{"compound": "gaseous BH(AsH3)", "system": "name: (arsine)hydridoboron", "method": "r2SCAN-D4//ωB97X-D3(BJ)", "remark": "not checked against measurements; a ground state's spin is unsure; a species has a lower, rearranged form; the neutral has a lower form", "vertical ionisation energy (VIE) [eV]": 7.25, "AIE (cation rearranges) [eV]": 6.56, "vertical electron affinity (VEA) [eV]": 0.14, "adiabatic electron affinity (rearranged anion) [eV]": 3.61}
{"compound": "gaseous PPhCl2", "system": "name: dichloro(phenyl)phosphine", "method": "PBE0-D3(BJ)//ωB97X-D3(BJ)", "remark": "not checked against measurements", "vertical ionisation energy (VIE) [eV]": 9.24, "first adiabatic ionization energy [eV]": 8.41, "vertical electron affinity (VEA) [eV]": 0.23, "adiabatic electron affinity EA_ad [eV]": 1.16, "VDE (anion) [eV]": 3.48}
{"compound": "gaseous RuH(PF3)4", "system": "name: hydridotetrakis(trifluorophosphine)ruthenium", "method": "ωB97M-V//ωB97X-D3(BJ)", "remark": "not checked against measurements", "vertical ionisation energy (VIE) [eV]": 8.12, "first adiabatic ionization energy [eV]": 7.23, "vertical electron affinity (VEA) [eV]": 2.41, "adiabatic electron affinity EA_ad [eV]": 3.43, "VDE (anion) [eV]": 4.62}
{"compound": "gaseous OsOF2", "system": "name: difluorooxoosmium", "method": "PBE0-D3(BJ)//ωB97X-D3(BJ)", "remark": "not checked against measurements", "vertical ionisation energy (VIE) [eV]": 10.01, "first adiabatic ionization energy [eV]": 9.80, "vertical electron affinity (VEA) [eV]": 1.71, "adiabatic electron affinity EA_ad [eV]": 2.27, "VDE (anion) [eV]": 2.98}
{"compound": "gaseous AlCl(NCO)", "system": "name: chloro(isocyanato)aluminium", "method": "ωB97M-V//ωB97X-D3(BJ)", "remark": "not checked against measurements", "vertical ionisation energy (VIE) [eV]": 8.62, "first adiabatic ionization energy [eV]": 7.58, "vertical electron affinity (VEA) [eV]": 1.87, "adiabatic electron affinity EA_ad [eV]": 2.44, "VDE (anion) [eV]": 2.96}
{"compound": "gaseous SiHMe2", "system": "name: hydridodimethylsilicon", "method": "r2SCAN-D4//ωB97X-D3(BJ)", "remark": "not checked against measurements", "vertical ionisation energy (VIE) [eV]": 7.79, "first adiabatic ionization energy [eV]": 6.84, "vertical electron affinity (VEA) [eV]": 0.19, "VDE (anion) [eV]": 1.28}
{"compound": "gaseous NSi2H6", "system": "name: disilylaminyl radical", "method": "CCSD(T)//ωB97X-D3(BJ)", "remark": "not checked against measurements", "vertical ionisation energy (VIE) [eV]": 9.90, "AIE (cation rearranges) [eV]": 5.76, "vertical electron affinity (VEA) [eV]": 2.53, "VDE (anion) [eV]": 3.53}
{"compound": "gaseous BF2(NH3)", "system": "name: amminedifluoroboron", "method": "B2GP-PLYP-D3(BJ)//ωB97X-D3(BJ)", "remark": "not checked against measurements", "vertical ionisation energy (VIE) [eV]": 7.07, "adiabatic electron affinity (anion is a weakly bound complex of fragments) [eV]": 0.58, "vertical detachment energy of the anion (weakly bound fragments) [eV]": 1.82}